r2SCAN predicts that Li3AsO4 (Pmn2_1) has a Li RMS displacement per axis at 0 K of 0.080 Å, an As RMS displacement per axis at 0 K of 0.036 Å and an O RMS displacement per axis at 0 K of 0.057 Å. HSE06 + spin-orbit coupling predicts that ScSiTe3 (P-31m) has an intrinsic electron or hole concentration at 600 K of 5.9e+15 cm⁻³ and an intrinsic electron or hole concentration at 900 K of 2.9e+17 cm⁻³. r2SCAN gives CaSi7N10 (Pc) a maximum longitudinal piezoelectric stress coefficient of 1.55 C/m2, a longitudinal d_max of 9.6 pC/N, a largest shear piezoelectric strain coefficient of 25.6 pC/N, an absolute value of the hydrostatic piezoelectric charge coefficient of 4.5 pC/N, a largest longitudinal open-circuit electric field per unit uniaxial stress of 71.2 mV m/N and a largest electromechanical coupling k_t² of 7.6 %. r2SCAN predicts that CuYS2 (Pnma) (remark: without LO-TO splitting) has a highest phonon wavenumber at q = 0 (without LO–TO splitting) of 373 1/cm. r2SCAN predicts that Au2S (Pn-3m) has a vibrational free energy at 50 K of 28 meV atom⁻¹, a vibrational free energy at 100 K of 19 meV atom⁻¹, a vibrational free energy at 200 K of -13 meV atom⁻¹, a vibrational free energy at 298 K of -54 meV atom⁻¹, a vibrational free energy at 600 K of -223 meV atom⁻¹ and a vibrational free energy at 1000 K of -507 meV atom⁻¹. r2SCAN gives MoTeS (R3m) (remark: signs depend on the cell's orientation) a second-order nonlinear coefficient d33 of 93.5 pm/V, a second-order nonlinear coefficient d22 of 7.00 pm/V and a second-order nonlinear coefficient d31 of -3.45 pm/V. r2SCAN gives CaO (600 K) a wavenumber below which vibrational modes carry 50% of the heat current of 156 1/cm and a wavenumber below which vibrational modes carry 90% of the heat current of 286 1/cm. HSE06 gives BaZr3O4F6 (Fm-3m) an electronic contribution to the dielectric constant of 3.37, a refraction index of 1.84, a double refraction of 0.000, a sub-bandgap reflectance of 0.087 and a clamped-ion polarisability of 17.7 Å³ per formula unit. r2SCAN predicts that Bi2GdO4Br (P4/mmm) (300 K) has a median phonon mean free path for heat conduction of 38 nm, a median v_g of heat-carrying phonons of 2.0 km/s and a κ-weighted median phonon relaxation time of 17 ps. r2SCAN gives Sc3As2S (P-3m1) a Drude plasma frequency in the a direction of 4.3 eV and a plasma energy along the c axis of 4.2 eV. r2SCAN predicts that HfTiN2 (I41/amd) has an unscreened plasma energy ħω_pl of 7.3 eV, a ⟨v_F²⟩^(1/2) of 0.76 ×10⁶ m/s, a total DOS at the Fermi level (both spins) of 0.38 per eV per atom, an electron-phonon coupling parameter λ_ep of 0.98, an electron-phonon coupling parameter for transport of 1.34 and an energy below which phonons contribute 50% of the transport coupling constant λ_tr of 21 meV. r2SCAN predicts that Sc2TeO6 (P321) has a highest phonon frequency ω_max of 795 1/cm, a highest long-wavelength LO phonon frequency ω_LO of 795 1/cm, an arithmetic mean of the phonon frequencies of 397 1/cm, an equivalent Debye temperature for the first phonon frequency moment of 761 K, a largest phonon band gap of 0 1/cm and a zero-point vibrational energy of 73.8 meV atom⁻¹. r2SCAN predicts that Mn2As (P4/nmm) has a manganese phonon band centre of 158 1/cm and an arsenic phonon band centre of 162 1/cm. r2SCAN + spin-orbit coupling gives Cu2Bi2O2SeS (P4mm) (remark: The undoped crystal's own electrons and holes change the coefficient by 10 μV/K or more up to 10¹⁸ per cm³ at 300 K, up to 10¹⁹ at 600 K and up to 10²⁰ at 900 K, and the second set's often at heavier doping and lower temperature too. Those values, of which some even have their sign reversed, hang on the gap, and on giving electrons and holes the same relaxation time. r2SCAN usually makes a gap too narrow. HSE06 gives these bands a gap of 0.82 eV) a ratio of electrical conductivity to relaxation time at 300 K without doping of 0.0060 ×10¹⁸ per Ω m s, a ratio of electrical conductivity to relaxation time at 600 K without doping of 0.37 ×10¹⁸ per Ω m s and a ratio of electrical conductivity to relaxation time at 900 K without doping of 1.8 ×10¹⁸ per Ω m s. r2SCAN+U predicts that V3ZnO7 (P-1) has an rms displacement of O along the a axis at 298 K of 0.092 Å, a r.m.s. amplitude of vibration of oxygen parallel to the b axis at 298 K of 0.090 Å and a root mean square atomic displacement (O, ∥ c, 298 K) of 0.089 Å. r2SCAN gives Mn4P6ON12 (I-43m) a vibrational free energy at 50 K of 102 meV atom⁻¹, a vibrational free energy at 100 K of 101 meV atom⁻¹, a vibrational free energy at 200 K of 96 meV atom⁻¹, a vibrational free energy at 298 K of 85 meV atom⁻¹, a vibrational free energy at 600 K of 23 meV atom⁻¹ and a vibrational free energy at 1000 K of -109 meV atom⁻¹.